r2SCAN on r2SCAN+rVV10 geometries run on hydroxylated bixbyite In2O3(111), with 3.4 bridging OH per nm², surface In atom (bonded to 5 O, and to N of the adsorbate; 1.0 Å below the adsorbate-free surface's top heavy atom) beside the adsorbed product of the step O-H* + Hf(NEtMe)4 → O-Hf(NEtMe)3* + HNEtMe, coverage 0.56 per nm² (remark: the product may have lower forms) finished: Bader charge on In in the ground state = 1.89 e, QTAIM charge of In in the presence of the core hole, including the hole's charge = 2.29 e